At the DFT-r2SCAN level, a neutral Zr self-interstitial (Zr<sub>i</sub>) in tetragonal HfZr<sub>2</sub>TiO<sub>8</sub> in P-42m (24 atoms per supercell) shows a maximum displacement of a host atom from its unrelaxed position of 0.144 Å.
At the DFT-r2SCAN level, the (100) surface of Eu2CN2Cl2 in C2/m (4.7 Å film) shows a γ<sub>surf</sub> of 0.7 J/m².
According to r2SCAN+rVV10, the (11-20) surface of FrLuSe2 in R-3m (6.2 Å film) has an E<sub>vac</sub> − E<sub>VBM</sub> of 4.0 eV.
At the DFT (LDA) level, an ultrathin sheet of monoclinic Zr<sub>2</sub>TiS<sub>6</sub> in C2/m (1 ML) (remark: doubtful: it includes the strain energy of another functional's geometry) shows a heat of formation of -1.5 eV atom⁻¹.
At the MACE-MPA-0 (machine-learned potential) level, a Zr-on-Ti substitution (ZrTi) in L12 titanium trialuminide in Pm-3m (1 of 8 replaced) shows an energy of substitution of -0.2 eV.
At the HISS level, the (101) surface of Hf3Zn2 in P4/mmm (9.5 Å film) (remark: doubtful: it includes the strain energy of another functional's geometry) shows a γ<sub>surf</sub> of 2.1 J/m².
According to rVV10, a neutral missing S atom (VS) (site 3 of 3) in monoclinic NbW<sub>3</sub>S<sub>3</sub>Se<sub>5</sub> in Pm (24-atom supercell, elemental reference states) has a formation energy of 3.5 eV.
At the DFT-r2SCAN level, cubic cobalt monocarbide in Fm-3m shows a density of electronic states g(E) within roughly 0.4 eV on either side of the Fermi level of 0.772 states/eV per atom.
According to DFT (LDA), monoclinic SrTcO<sub>3</sub> (100) in C2/m (slab thickness = 12.2 Å) has a CBM depth below vacuum of 3.3 eV.
At the MACE-MPA-0 (machine-learned potential) level, monoclinic Ni<sub>2</sub>CuAuTe<sub>8</sub> in C2/m shows an average volume per atom of 25 Å³/atom.
According to DFT-PBEsol, a Sn-on-Al substitution (SnAl) (site 1 of 4) in monoclinic Ga<sub>2</sub>Al<sub>2</sub>NP<sub>3</sub> in Pm (1 of 8 replaced) has an energy of substitution of 1.8 eV.
According to PBEsol+DMFT, a neutral interstitial H atom (H<sub>i</sub>) in 2H-vanadium diselenide (24 atoms per supercell) has a largest screened d-shell local moment in the paramagnetic phase of 0.606 μB and a highest instantaneous on-site magnetic moment of the d electrons of 1.870 μB.
According to DFT-PBEsol, a neutral Co vacancy in HfTiIr2Co2Zn2 in P-4m2 (32-atom cell) has a density of electronic states g(E) within roughly 0.4 eV on either side of the Fermi level of 0.455 states/eV per atom.
According to DFT-PBEsol, tetragonal CaMg<sub>2</sub>Cu<sub>2</sub> in I4/mmm has a bulk modulus B of 52 GPa.
At the mBEEF level, tetragonal AgFeI<sub>4</sub> in I-4 (remark: not the ground state) shows a heat of formation of -0.5 eV atom⁻¹.
According to DFT-r2SCAN, a neutral Ba self-interstitial (Ba<sub>i</sub>) in trigonal Ba<sub>2</sub>Sr<sub>7</sub> in P-3m1 (36 atoms per supercell) has a density of electronic states g(E) within roughly 0.4 eV on either side of the Fermi level of 1.379 states/eV per atom.